Task: estimate the r2SCAN result for HoAg2In [Fm-3m] (remark: 4f moments left out).
Answer: net magnetic moment μ 0.00 μ_B/atom